Computed values

amorphous In-Ga-Zn oxide (In:Ga:Zn = 1:4:1), O atom (bonded to 2 Ga and 1 Zn; 3.75 Å from the defect) at interstitial H (charge -1; as a hydroxyl; nearest metals Ga at 2.4 Å, Zn at 2.4 Å, Ga at 2.5 Å, Ga at 2.5 Å and In at 2.8 Å) | r²SCAN (remark: such values missed their lab check; a learned potential made the glass; metals trap two of the electrons, and in HSE06 such forms are almost never as stable as charge +1) | C_Q(¹⁷O): 5.10 MHz | asymmetry parameter η of the electric field gradient tensor: 0.88
GeO<sub>2</sub> in non-crystalline form, one triplet O2 molecule, at one cell's bottleneck, in a ring of 11 Ge and 11 O atoms, centred 1.84 Å from the nearest atom of the undisturbed glass, closest contact O to O 2.43 Å | rev-vdW-DF2 on r2SCAN+rVV10 geometries (remark: not checked against measurements; a learned potential made the glass; the search can miss sites where the gas takes an electron or reacts; the barrier is only a lower bound for its path) | permeation activation energy E<sub>P</sub> (maximum along the most favorable pathway through the glass, measured from the free gas): 1.25 eV | activation energy for diffusion, from the most stable site to the top of the easiest path through the glass: 1.46 eV
the aqueous cleavage of the Al-Sb bond of AlCl2(H2O)-SbH2 (a cluster model of AlSb) by HCl, 3 further explicit waters, etchant at 1 mol/L, its parts already together, direct path with no adduct | LC-ωPBE-D3(BJ)/SMD//B3LYP-D4 (remark: this method missed its lab check; the metal has fewer neighbors than in many solids, so may react far more easily than its film; the metal may hold too few waters; ωB97M-V's barriers on metals are below measured ones) | ΔG‡(25 °C, largest rise from reactants or any earlier minimum): 56.7 kJ mol⁻¹ | log10 of the Eyring rate constant per bond (s⁻¹) at 25 °C and 1 M preassociated etchant: 2.9
amorphous indium gallium oxide with an atomic In:Ga ratio of 1:5, Ga atom (bonded to 4 O; 3.46 Å from the defect) at an O vacancy with one H 2.9 Å away (charge -1; as H on metal; the missing O was bonded to 4 Ga; the metals nearest to the vacant site are Ga at 1.4 Å, Ga at 1.5 Å, Ga at 2.4 Å, Ga at 3.5 Å and Ga at 3.8 Å) | r²SCAN (remark: not checked against measurements; a learned potential made the glass; metals trap two of the electrons, and in HSE06 such forms are almost never as stable as charge +1; without the cell's charged background, about 0.2 eV higher per unit of positive charge; with the core hole its sign may differ) | initial-state Ga 1s binding energy relative to the average for gallium in the defect-free film: 0.05 eV | change in the atom's initial-state Ga 1s binding energy on introducing the defect: -0.14 eV
4H-silicon carbide [P6<sub>3</sub>mc], Cl<sub>C</sub>-B<sub>C</sub> associate, 4H polytype, charge -1, spin 1/2, on the hexagonal site of C and the quasi-cubic site of C, about C1 symmetry, nucleus: Si with 3 C at 1.83 to 1.84 Å, 1 Cl at 2.45 Å and 3 Si at 2.64 to 2.65 Å, with the most spin | HSE06 | integrated spin magnetization in the atom's Voronoi volume: 0.324 electrons | s-orbital spin population in the atom's PAW sphere: 0.017 electrons | net p-electron spin within the atom's projector augmented-wave sphere: 0.129 electrons | integrated d spin density inside the atomic PAW sphere: 0.018 electrons
clean surface of HfO<sub>2</sub> in the amorphous phase, O atom (in OH; bonded to H, and to Hf of the surface; accepting an H bond from O) of reacted H2O (split into OH (on Hf) and H (on O)), 0.84 nm⁻² coverage | r2SCAN ΔSCF on r2SCAN+rVV10 geometries (remark: not checked against measurements; one small patch, and a learned potential made the glass; other products may be lower) | ΔBE(O 1s) vs. gas-phase H<sub>2</sub>O (reference O bonded to 2 H): -3.14 eV | O 1s binding-energy shift excluding final-state relaxation, relative to O coordinated to 2 H in gaseous H<sub>2</sub>O: -0.03 eV | final-state contribution to the O 1s core-level shift relative to O bonded to 2 H in gas-phase H<sub>2</sub>O: -3.11 eV
monoclinic ZrO2 [P21/c], C on O's site next to Ga on Zr's site, charge +2, spin 1/2, on the O site with 3 Zr at a mean 2.09 Å, about C1 symmetry, nucleus: Zr with 7 O at 2.05 to 2.30 Å, 3.47 Å from the atom with the most spin | PBEsol on HSE06 geometries (remark: the isotropic part lacks core polarization) | ⁹¹Zr anisotropic hyperfine coupling constant b (A∥ = a + 2b): -1.58 MHz
β-Ga2O3 [C2/m], Ge on Ga's site next to Ti on Ga's site, charge +1, spin 1/2, on the Ga site with 4 O at a mean 1.84 Å and the Ga site with 6 O at a mean 2.00 Å, about C1 symmetry, nucleus: Ti with 6 O at 1.96 to 2.13 Å, part of the defect and with the most spin | r2SCAN on HSE06 geometries | integrated spin magnetization in the atom's Voronoi volume: 0.887 electrons